gas-phase reaction [GaF3]2 → 2 GaF3; r2SCAN-D4//PBE0-D3(BJ); 298 K dissociation enthalpy: 175.0 kJ/mol
gas-phase reaction [CdI2]2 → 2 CdI2; ωB97M(2)//PBE0-D3(BJ) (remark: not checked against measurements); 298 K dissociation enthalpy: 83.8 kJ/mol
the gas-phase reaction [SbI3]2 → 2 SbI3; ωB97M(2)//PBE0-D3(BJ) (remark: not checked against measurements; the dimer is a loose pair); 298 K dissociation enthalpy: 33.4 kJ/mol
gas-phase reaction Sc2Br6 → 2 ScBr3; CCSD(T)//PBE0-D3(BJ) (remark: not checked against measurements); Δ_dissH(298 K): 209.0 kJ/mol
gas-phase reaction [Cu(triaz)]2 → 2 Cu(triaz), triaz: 1,3-diisopropyltriazenido; ωB97M-V//PBE0-D3(BJ) (remark: not checked against measurements; the functionals disagree widely); 298 K dissociation enthalpy: 402.5 kJ/mol; ΔG_rxn at 298 K and 1 bar: 333 kJ/mol; ΔG_rxn at 500 K and 1 bar: 286 kJ/mol; ΔG_rxn at 700 K and 1 bar: 239 kJ/mol
gas-phase reaction [Hf(iPr)4]2 → 2 Hf(iPr)4; ωB97M-V//PBE0-D3(BJ) (remark: not checked against measurements; the dimer is a loose pair); 298 K dissociation enthalpy: 34.8 kJ/mol; ΔG_rxn at 298 K and 1 bar: -28 kJ/mol; ΔG_rxn at 500 K and 1 bar: -73 kJ/mol; ΔG_rxn at 700 K and 1 bar: -117 kJ/mol
gas-phase reaction [Mg(NH2)2]2 → 2 Mg(NH2)2; r2SCAN-D4//PBE0-D3(BJ) (remark: not checked against measurements); 298 K dissociation enthalpy: 260.8 kJ/mol
gas-phase reaction [Sr(OEt)2]2 → 2 Sr(OEt)2; r2SCAN-D4//PBE0-D3(BJ) (remark: not checked against measurements); 298 K dissociation enthalpy: 239.0 kJ/mol
the gas-phase reaction [Al(OMe)3]2 → 2 Al(OMe)3; ωB97M(2)//PBE0-D3(BJ) (remark: not checked against measurements); 298 K dissociation enthalpy: 262.5 kJ/mol
gas-phase reaction [In(NH2)3]2 → 2 In(NH2)3; CCSD(T)//PBE0-D3(BJ) (remark: not checked against measurements); 298 K dissociation enthalpy: 195.5 kJ/mol
gas-phase reaction Co2Cl4 → 2 CoCl2; ωB97M-V//PBE0-D3(BJ) (remark: not checked against measurements; spin-contaminated; a ground state's spin is unsure); Δ_dissH(298 K): 121.9 kJ/mol
gas-phase reaction [Zr(OEt)4]2 → 2 Zr(OEt)4; ωB97M(2)//PBE0-D3(BJ) (remark: not checked against measurements); 298 K dissociation enthalpy: 158.1 kJ/mol
gas-phase reaction [Mg(OMe)2]2 → 2 Mg(OMe)2; ωB97M-V//PBE0-D3(BJ) (remark: not checked against measurements); 298 K dissociation enthalpy: 275.2 kJ/mol; ΔG_rxn at 298 K and 1 bar: 237 kJ/mol; ΔG_rxn at 500 K and 1 bar: 209 kJ/mol; ΔG_rxn at 700 K and 1 bar: 182 kJ/mol
gas-phase reaction [W(NH2)5]2 → 2 W(NH2)5; ωB97M(2)//PBE0-D3(BJ) (remark: not checked against measurements; a ground state's spin is unsure); 298 K dissociation enthalpy: 75.8 kJ/mol
gas-phase reaction [Ge(OEt)2]2 → 2 Ge(OEt)2; ωB97M(2)//PBE0-D3(BJ) (remark: not checked against measurements); 298 K dissociation enthalpy: 106.1 kJ/mol
gas-phase reaction [ZnMe(NEtMe)]2 → 2 ZnMe(NEtMe); r2SCAN-D4//PBE0-D3(BJ) (remark: not checked against measurements); 298 K dissociation enthalpy: 126.0 kJ/mol
gas-phase reaction [TaCl5]2 → 2 TaCl5; PBE0-D3(BJ) (remark: not checked against measurements); 298 K dissociation enthalpy: 58.1 kJ/mol; ΔrS(298 K, 1 bar): 185 J/(mol K)
gas-phase reaction [La(NCO)3]2 → 2 La(NCO)3; PBE0-D3(BJ) (remark: not checked against measurements; the dimer is a loose pair); 298 K dissociation enthalpy: 249.1 kJ/mol; ΔrS(298 K, 1 bar): 245 J/(mol K)
gas-phase reaction [BH2(SMe)]2 → 2 BH2(SMe); r2SCAN-D4//PBE0-D3(BJ) (remark: not checked against measurements); 298 K dissociation enthalpy: 89.0 kJ/mol